DFT results

We ran PET-OMat-S (machine-learned potential) on Zn₂Ga₂Sn₂Bi₅Sb [C2, #5] and found that its ΔEf is 0.07 eV per atom. We ran LDA on CdZn₃S₃Se [R3m, #160] (remark: doubtful: it includes the strain energy of another functional's geometry) and found that its ΔEf is -0.77 eV per atom.